Simulation summary

According to a test of r²SCAN+U+rVV10's magnetic order (no splitting calculated), Mo2OBr2 (No. 12) (remark: not an altermagnet) has a mean altermagnetic splitting in HSE06 of 0.000 eV.
According to r²SCAN+rVV10, InNbRuS5 (I-4) has a volume of 20.1 Å³/atom.
According to DFT-r2SCAN, V2Ti2La3Sr2N10 (No. 139) has a volume of 14.1 Å³/atom.
According to DFT-r2SCAN, Ir2FeAl (P4/mmm) has an energy of formation of -0.60 eV/atom.
According to r²SCAN+U, GaSc2FeO6 (No. 73) has a calculated band gap of 2.63 eV.
According to r²SCAN+rVV10, ScAl4Bi4 (P21/m) has a density of 7.05 g/cm³, an energy above competing phases of 44 meV/atom, a cohesive energy of 3.44 eV/atom and a states at Fermi level of 0.26 per eV per atom.
According to r²SCAN+DMFT at 600 K with a fixed double counting, AlCr2TiC2 (No. 194) (double counting: fixed, bands: r2scan, kelvin: 600) has a magnetic ions' share of the states at the poorer edge of the gap by DMFT, taken as 0 if there is no gap or a wide band sets it of 0.00 %.
According to HSE06 with spin-orbit coupling, SnPbSr4Ba2O2 (No. 65) has a band gap by HSE06 with spin-orbit coupling of 0.00 eV.
According to DFT-r2SCAN, Mn2MgN2 (No. 137) has a density of 4.42 g/cm³, an energy above competing phases of 135 meV/atom and a cohesive energy of 4.12 eV/atom.
At the DFT-r2SCAN level, RuBaF5 (No. 19) (remark: the magnetic order is undecided) shows a largest atomic moment of 0.62 μB, a magnetisation of 0.12 T and a lead of parallel spins over the best other order of 0.0 meV per magnetic atom.
According to DFT-r2SCAN, HfInAuF6 (No. 4) has a net moment of 0.00 μB/atom.
At the r²SCAN+rVV10 level, AlBeAsTe (No. 31) shows a shear modulus of 43 GPa and a Young's modulus of 107 GPa.
According to DFT-r2SCAN, Ga2CuSi2 (No. 63) has a volume of 18.0 Å³/atom.
According to DFT-r2SCAN, RhSCl (No. 156) has an energy of formation of -0.76 eV/atom.
According to DFT-r2SCAN, Fe5Cu2Ag2NaSe10 (No. 82) has a bulk modulus of 58 GPa.
At the r²SCAN+rVV10 level, CdCaO2 (No. 166) shows a bulk modulus of 135 GPa.